First-principles data

Compound & Symmetry & System & Theory & Remark & Result \\
\hline
α-quartz SiO2(0001) with 9.7 geminal silanols per nm² & - & N atom (in C8H25N4Zr; bonded to 2 C and Zr; one of 3 alike) of reacted Zr(NMe2)4 (turned into C8H25N4Zr (with H from the slab, on O)), coverage 0.70 per nm² & r2SCAN on r2SCAN+rVV10 geometries & other products may be lower & ground-state QTAIM charge of N -1.29 e; final-state Bader charge of N, including the core-hole charge -1.21 e; screening electrons gained by the adsorbate with the core hole (Bader count, which overstates charge transfer) 0.08; difference between the highest and lowest initial-state N 1s shifts of like atoms 0.46 eV \\
Si(100)-(2×1) slab with one OH at the same end of every dimer in a row and one H at the opposite end & - & N atom (bonded to 3 Si of the surface) of reacted NF3 (split into N (on Si) and 3 × F (on Si)), at a coverage of 0.85/nm² & r2SCAN on r2SCAN+rVV10 geometries & other products may be lower & ground-state QTAIM charge of N -2.24 e; final-state Bader charge of N, including the core-hole charge -1.73 e; screening electrons gained by the adsorbate with the core hole (Bader count, which overstates charge transfer) 0.46 \\
beta-Si3N4 & P63/m & Sb on Si's site, charge -1, atom: N with 2 Si at 1.71 Å and 1 Sb at 2.06 Å, 1.9 Å from the defect & r²SCAN & - & N Bader charge q (ground state) -2.09 e; Δq_Bader(N) relative to the pristine bulk 0.22 e \\
aluminium nitride & - & cadmium incorporated on the aluminum sublattice, defect charge of -1 & r²SCAN & - & mean QTAIM charge q(N) of 4 atoms 2.2 Å from the centre of the defect -2.21 e; mean QTAIM charge q(Al) of 12 atoms 3.1 Å from the centre of the defect 2.40 e; Bader effective charge of an individual N atom at a distance of 3.1 Å from the defect center -2.40 e \\
clean Ir(111) surface & - & N atom (bonded to 2 C and Hf; one of 2 alike) of intact adsorbed Hf(NMe2)4, at a coverage of 0.98/nm² & r2SCAN on r2SCAN+rVV10 geometries & - & ground-state QTAIM charge of N -1.27 e; final-state Bader charge of N, including the core-hole charge -1.18 e; screening electrons gained by the adsorbate with the core hole (Bader count, which overstates charge transfer) 0.60 \\
clean Ru(0001) surface & - & N atom (bonded to 2 H, and to 2 Ru of the surface) of intact adsorbed NH2, at a coverage of 0.99/nm² & r2SCAN on r2SCAN+rVV10 geometries & - & ground-state QTAIM charge of N -1.16 e; final-state Bader charge of N, including the core-hole charge -1.23 e; screening electrons gained by the adsorbate with the core hole (Bader count, which overstates charge transfer) 0.61 \\
TiN(111), with a full layer of O in the places of the next N, and H on one O in three & - & N atom (in N2, which has no bond to the surface; bonded to N; accepting an H bond from O; one of 2 alike) of reacted N2O (split into N2 (with no bond to the surface) and O (on Ti)), coverage 1.08 per nm² & r2SCAN on r2SCAN+rVV10 geometries & an idealized termination; other products may be lower & ground-state QTAIM charge of N -0.25 e \\
Mo(110), with half a layer of O in threefold hollows (2×1) & - & N atom (bonded to 2 C and Si) of intact adsorbed SiH3(NiPr2), coverage 0.89 per nm² & r2SCAN on r2SCAN+rVV10 geometries & at best metastable, as a reacted form is lower & ground-state QTAIM charge of N -1.55 e \\
gold dialuminide & Fm-3m, cubic & nitrogen hopping between interstitial positions, highest-energy TS for 3D migration, N coordination: 2 Al + 1 Au & r²SCAN & - & partial charge on nitrogen from Bader analysis -1.83 e; N Bader volume 15.2 Å3 \\
hexagonal boron nitride & - & nitrogen-on-boron antisite defect, at the experimental lattice parameters, charge state 0 & r²SCAN & - & Bader effective charge of an individual N atom at a distance of 0.0 Å from the defect center 0.00 e; mean QTAIM charge q(N) of 3 atoms 1.5 Å from the centre of the defect -1.48 e; mean QTAIM charge q(B) of 6 atoms 2.5 Å from the centre of the defect 2.21 e; mean QTAIM charge q(N) of 3 atoms 2.9 Å from the centre of the defect -2.22 e; Bader effective charge of an individual N atom at a distance of 3.0 Å from the defect center -2.21 e; mean QTAIM charge q(B) of 2 atoms 3.3 Å from the centre of the defect 2.22 e \\
amorphous HfO2 surface at a coverage of 6.7 OH per nm² & - & N atom (bonded to 2 C, and to Hf of the surface) of intact adsorbed imidazole, at a coverage of 0.84/nm² & r2SCAN on r2SCAN+rVV10 geometries & one small patch, and a learned potential made the glass & ground-state QTAIM charge of N -1.33 e; final-state Bader charge of N, including the core-hole charge -1.18 e; screening electrons gained by the adsorbate with the core hole (Bader count, which overstates charge transfer) 0.16 \\
clean RuAl(110) surface & - & N atom (bonded to 2 C and Si) of intact adsorbed SiH3(NEt2), at a coverage of 1.00/nm² & r2SCAN on r2SCAN+rVV10 geometries & at best metastable, as a reacted form is lower & ground-state QTAIM charge of N -1.55 e; final-state Bader charge of N, including the core-hole charge -1.36 e; screening electrons gained by the adsorbate with the core hole (Bader count, which overstates charge transfer) 0.38 \\
4H-SiC & P63mc & N on C's site next to P on C's site, 4H polytype, charge 0, on the C site with 4 Si at 1.89 Å and the C site with 4 Si at 1.88 to 1.90 Å, atom: N with 4 Si at 1.82 to 1.97 Å, part of the defect & r²SCAN & - & N Bader charge q (ground state) -2.32 e \\
gallium mononitride & - & magnesium-boron pair (Mg_Ga–B_Ga), charge -1, atom: N with 1 B at 1.59 Å, 2 Ga at 1.96 to 1.97 Å and 1 Mg at 2.09 Å, 1.6 Å from the defect & r²SCAN & - & N Bader charge q (ground state) -1.88 e; Δq_Bader(N) relative to the pristine bulk -0.27 e \\
bare alpha-Al2O3 (0001) & - & N atom (in C4H12NSi; bonded to 2 C and Si, and to Al of the surface) of reacted SiMe2(NMe2)2 (split into C4H12NSi (on Al and O) and C2H6N (on Al)), at a coverage of 0.73/nm² & r2SCAN on r2SCAN+rVV10 geometries & other products may be lower & ground-state QTAIM charge of N -1.58 e; final-state Bader charge of N, including the core-hole charge -1.37 e; screening electrons gained by the adsorbate with the core hole (Bader count, which overstates charge transfer) 0.14 \\
TiN(001)/monoclinic ZrO2(010)/TiN(001) capacitor & - & N atom (bonded to 6 Ti at 2.09 to 2.15 Å; 4.2 Å into the electrode from the electrode's outer plane) in a stack & r²SCAN & one small model of the interface; the stack has a lower, rebuilt form; the stack's own moments are left out & ground-state QTAIM charge of N -1.83 e \\
nickel monoaluminide & Pm-3m, cubic & nitrogen interstitial, energetically preferred site, N with 2 Ni and 4 Al neighbors & r²SCAN & - & partial charge on nitrogen from Bader analysis -2.19 e; N Bader volume 11.5 Å3 \\
Si0.5Ge0.5(100)-(2×1), with one H on each dimer atom & - & N atom (in C9H24HfN3; bonded to 2 C and Hf; one of 3 alike) of the adsorbed product of the step Si-H* + Hf(NEtMe)4 → Si-Hf(NEtMe)3* + HNEtMe, coverage 0.82 per nm² & r2SCAN on r2SCAN+rVV10 geometries & one random arrangement of the alloy; the product may have lower forms & ground-state QTAIM charge of N -1.26 e; final-state Bader charge of N, including the core-hole charge -1.21 e; screening electrons gained by the adsorbate with the core hole (Bader count, which overstates charge transfer) 0.20 \\
bare cubic TaN(100), distorted & - & surface N atom (bonded to 3 Ta, and to Si of the adsorbate; 0.8 Å above the adsorbate-free surface's top heavy atom) beside reacted SiH3(NiPr2) (split into C6H16NSi (on N and Ta) and H (on Ta)), coverage 0.65 per nm² & r2SCAN on r2SCAN+rVV10 geometries & the thin slab distorts; the surface is metastable, as it has a lower form; other products may be lower & ground-state QTAIM charge of N -1.71 e; final-state Bader charge of N, including the core-hole charge -1.44 e \\
TiN(001)/monoclinic HfO2(010)/TiN(001) capacitor & - & added N atom (bonded to 1 Ti at 2.09 Å and 4 Hf at 2.18 to 2.38 Å; 2.1 Å into the monoclinic HfO2(010) from the electrode's outer plane) at interstitial N (2.1 Å into the monoclinic HfO2(010) from the electrode's outer plane) in a stack & r²SCAN & one small model of the interface; the stack has a lower, rebuilt form; includes a wider rearrangement of the stack; atoms move off their sites & ground-state QTAIM charge of N -1.81 e; electron gain on the core-hole atom in bands within about 1 eV of the Fermi level 0.00 \\
hydroxylated wurtzite ZnO(0001), with 5.6 bridging OH per nm² & - & N atom (in C6H18N3Sn; bonded to 2 C and Sn, and to Zn of the surface; one of 2 alike) of the adsorbed product of the step O-H* + Sn(NMe2)4 → O-Sn(NMe2)3* + HNMe2, coverage 0.92 per nm² & r2SCAN on r2SCAN+rVV10 geometries & the slab has an unscreened polarization field; the product may have lower forms & ground-state QTAIM charge of N -1.19 e; final-state Bader charge of N, including the core-hole charge -1.17 e; screening electrons gained by the adsorbate with the core hole (Bader count, which overstates charge transfer) 0.27; difference between the highest and lowest initial-state N 1s shifts of like atoms 0.28 eV \\
bare CoSi2(111), ending in a Si-Co-Si trilayer & - & N atom (bonded to 2 H and N) of intact adsorbed N2H4, coverage 0.91 per nm² & r2SCAN on r2SCAN+rVV10 geometries & - & ground-state QTAIM charge of N -0.76 e; final-state Bader charge of N, including the core-hole charge -0.93 e; screening electrons gained by the adsorbate with the core hole (Bader count, which overstates charge transfer) 0.51 \\